Task: estimate the MACE-MPA-0 (machine-learned potential) result for orthorhombic Ca₂Ni₄Al₃Ga (C222).
Answer: energy of mixing from CaNi2Ga2 and CaNi2Al2 in the I4/mmm structure 1.110 meV/atom

Task: estimate the HSE result for orthorhombic Ca₂Ni₄AlGa₃ (C222) (remark: doubtful: it includes the strain energy of another functional's geometry).
Answer: energy of mixing from CaNi2Ga2 and CaNi2Al2 in the I4/mmm structure -0.114 meV/atom